Calculated properties

With r²SCAN+rVV10, we obtain for the etch step *ZrCl2 + HCl(g) → *ZrCl2-Cl + H (on 1 O), where Cl is shared with Zr (HCl splitting its H-Cl bond; once the site has reacted with 2 HCl) on monoclinic ZrO2 (001) surface without adsorbates (lateral cell size: 1.07 nm²) (remark: the surface is metastable, as it has a lower form; charges from the smooth valence density) an overall Bader (AIM) charge on the atoms of gas-phase origin with the products adsorbed on the surface of -0.02 e.

Calculations on an O atom (bonded to N of the surface) of reacted O3 (split into H2NO (with NH2 from the slab, with no bond to the surface) and O2 (on Si)) on NH2-terminated α-cristobalite SiO2(101) (4.9 NH2/nm²) (adsorption density 0.61 nm⁻²) with r²SCAN ΔSCF on r²SCAN+rVV10 geometries (remark: not checked against measurements; one of several forms of this termination; the surface is metastable, as it has a lower form; other products may be lower; less sure, as electrons probably drifted into a level that the hole pulls down) yield a ΔBE(O 1s) vs. O bonded to O in O3(g) of -4.10 eV and a ΔBE_final-state(O 1s) relative to O bonded to O in O3(g) of -2.21 eV.

Calculations on an O atom (bonded to 2 In and 1 Ga at 1.85 to 2.21 Å) in amorphous In-Ga-Zn oxide (In:Ga:Zn = 3:1:1) (defect-free, quenched sample 7) with LAK on r²SCAN geometries (remark: such values missed their lab check; a learned potential made the glass) yield a ¹⁷O C_Q of 3.99 MHz.

With LC-ωPBE-D3(BJ)/SMD//B3LYP-D4, we obtain for the aqueous oxidation of the Ge-Ge bond of Ge(GeH3)(OH)F-GeH3 (a cluster model of germanium) by HO2⁻ (3 further explicit waters, etchant at 1 mol/L, multistep oxidation) (remark: this method missed its lab check; ωB97M-V's barriers for Ge and SiGe are far above those from measured etch rates) a free energy of activation ΔG_act (25 °C, max. rise from reactants or any prior minimum) of 95.3 kJ/mol and a base-10 logarithm of the per-bond Eyring rate in s⁻¹ at 25 °C and an etchant concentration of 1 mol L⁻¹ of -3.9.